Simulation summary

Rb2CO3 (P21/c) by r2SCAN => single-crystal elastic constant C44 11.5 GPa, single-crystal elastic constant C55 13.0 GPa, single-crystal elastic constant C66 19.6 GPa, single-crystal elastic constant C15 -12.6 GPa, single-crystal elastic constant C25 -4.3 GPa, single-crystal elastic constant C35 -4.7 GPa
AlZn$_2$O$_2$N (Cmc2$_1$, no. 36) by r2SCAN => single-crystal elastic constant C44 60.0 GPa, single-crystal elastic constant C55 53.3 GPa, single-crystal elastic constant C66 58.3 GPa
PtV$_3$Hf$_2$ (R-3m, no. 166) by r2SCAN => single-crystal elastic constant C11 278 GPa, single-crystal elastic constant C12 130 GPa, single-crystal elastic constant C13 139 GPa, single-crystal elastic constant C33 332 GPa, single-crystal elastic constant C44 91.3 GPa, single-crystal elastic constant C14 9.5 GPa
AgS$_2$ (Cc, no. 9) by r2SCAN => single-crystal elastic constant C46 -5.8 GPa
MnCu$_2$SiTe$_4$ (I-42m, no. 121) by r2SCAN+rVV10 => single-crystal elastic constant C11 75.9 GPa, single-crystal elastic constant C12 48.9 GPa, single-crystal elastic constant C13 46.2 GPa, single-crystal elastic constant C33 74.3 GPa, single-crystal elastic constant C44 30.0 GPa, single-crystal elastic constant C66 31.5 GPa
W2Mn3Fe (P63/mmc) by r2SCAN => single-crystal elastic constant C11 331 GPa, single-crystal elastic constant C12 81.5 GPa, single-crystal elastic constant C13 95.3 GPa, single-crystal elastic constant C33 401 GPa, single-crystal elastic constant C44 131 GPa
tantalum monohydride (TaH) (Cccm, no. 66) by r2SCAN => single-crystal elastic constant C44 87.2 GPa, single-crystal elastic constant C55 76.1 GPa, single-crystal elastic constant C66 85.7 GPa
Ca8Zn2Ga (C2/m) by r2SCAN => single-crystal elastic constant C44 18.3 GPa, single-crystal elastic constant C55 8.8 GPa, single-crystal elastic constant C66 14.5 GPa, single-crystal elastic constant C15 -5.1 GPa, single-crystal elastic constant C25 -0.8 GPa, single-crystal elastic constant C35 0.5 GPa
SrInIrO6 (P-31c) by r2SCAN => single-crystal elastic constant C11 183 GPa, single-crystal elastic constant C12 109 GPa, single-crystal elastic constant C13 57.5 GPa, single-crystal elastic constant C33 79.8 GPa, single-crystal elastic constant C44 39.5 GPa, single-crystal elastic constant C15 13.9 GPa
TiHf$_5$ (P-62m, no. 189) by r2SCAN => single-crystal elastic constant C11 186 GPa, single-crystal elastic constant C12 76.0 GPa, single-crystal elastic constant C13 68.3 GPa, single-crystal elastic constant C33 197 GPa, single-crystal elastic constant C44 58.5 GPa
MgSi$_2$B$_{12}$ (Pnma, no. 62) by r2SCAN => single-crystal elastic constant C44 173 GPa, single-crystal elastic constant C55 126 GPa, single-crystal elastic constant C66 117 GPa
SnY$_4$CSb (Cmcm, no. 63) by r2SCAN => single-crystal elastic constant C44 26.4 GPa, single-crystal elastic constant C55 66.5 GPa, single-crystal elastic constant C66 26.7 GPa